{"compound": "PbGeO4", "space_group": "P21/c, monoclinic", "method": "BEEF-vdW", "remark": "doubtful: the cell and its end members may not have kept one structure", "mixing enthalpy with respect to Pa-3 PbO2 and Pa-3 GeO2 [meV atom⁻¹]": -0.650}